Sn_Ga defect near the interface between amorphous Al2O3 and the amorphous InGaZnO4 beneath it, 2.5 Å into the amorphous InGaZnO4 from interface 2, at a site bonded to 4 O, Fermi level at the VBM of amorphous InGaZnO4, against grey Sn and α-Ga by r2SCAN (remark: one site in one model; not converged with the cell's size; not checked against measurements) => formation energy (charge +1) 0.08 eV
Si(CH3)3 on the Al/Cu-terminated (101) facet of the θ phase of CuAl2 by RPBE//rev-vdW-DF2 (remark: the same calculation in rev-vdW-DF2 missed its lab check) => formation energy (against CH4(g), SiH4(g) and H2(g)) 1.23 eV
interstitial O in amorphous Ga-Zn oxide (Ga:Zn = 1:2), at a site where it rests at charge 0 as a peroxide ion, with O bonded to Zn at 1.97 Å, Zn at 2.04 Å, Zn at 2.20 Å, and O bonded to Zn at 2.01 Å, Ga at 2.20 Å, Zn at 2.50 Å, Fermi level at the conduction band minimum, against ½O2 by DD-PBE0 (remark: a learned potential made the glass; not checked against measurements, and a related check on crystals missed; one site in one model) => formation energy (charge -2) -2.86 eV
O vacancy near the interface of amorphous Al2O3 on one-layer MoS2, 5.2 Å into the amorphous Al2O3 from interface 1, at a site bonded to 3 Al, Fermi level at the VBM of monolayer MoS2, against O2 molecules by HSE06+D3(BJ) (remark: one site in one model; not converged with the cell's size; a lower structure may be missing; not checked against measurements) => formation energy (charge +2) -0.16 eV
HCOO adsorbed on Ru(10-15) already carrying 8.9 CO adsorbates per square nanometre, 1.35 nm² cell by rev-vdW-DF2 (remark: this method missed its lab check on clean surfaces; the search may have missed a lower arrangement of the layer) => formation energy (against H2O(g), CH4(g) and H2(g)) 0.95 eV, change in adsorption energy from the clean surface (positive if weaker) 0.90 eV
AlH3Cl adsorbed on Al/Ru-terminated RuAl(110) by RPBE//rev-vdW-DF2 (remark: the same calculation in rev-vdW-DF2 missed its lab check) => formation energy (against Al(s), HCl(g) and H2(g)) -2.93 eV
CH adsorbed on Ir(111) precovered with 9.7 O per nm², 1.03 nm² cell by RPBE//rev-vdW-DF2 (remark: the same calculation in rev-vdW-DF2 missed its lab check on clean surfaces; the layer rearranges into a higher form than its reference, and a lower one may exist; the search may have missed a lower arrangement of the layer) => formation energy (against CH4(g) and H2(g)) 1.95 eV, change in adsorption energy from the clean surface (positive if weaker) 1.13 eV
F on O's site in amorphous In-Ga-Zn oxide (In:Ga:Zn = 2:2:1), at an O site originally bonded to In at 2.10 Å, In at 2.11 Å, In at 2.16 Å, In at 2.65 Å, Fermi level at the conduction band minimum, against ½F2 and ½O2 by DD-PBE0 (remark: a learned potential made the glass; not checked against measurements; one site in one model) => formation energy (charge +1) -0.51 eV